First-principles data

Within PBEsol, Ag2HgGeTeS3 (P1) is found to have an alloy formation enthalpy from the I-4 parent compounds Ag2HgGeTe4 and Ag2HgGeS4 of 16.18 meV atom⁻¹. Within LDA, Ag2GeHgS2Te2 (C2) (remark: doubtful: it includes the strain energy of another functional's geometry) is found to have an alloy formation enthalpy from the I-4 parent compounds Ag2HgGeTe4 and Ag2HgGeS4 of 34.62 meV atom⁻¹.